| Crystal | Space group | Functional | N(E) within ~0.4 eV of E_F [states/eV per atom] | Largest atomic spin magnetic moment [Bohr magnetons] |
|---|---|---|---|---|
| RuIrCo | P3m1, No. 156 | DFT (PBEsol) | 1.202 | 1.340 |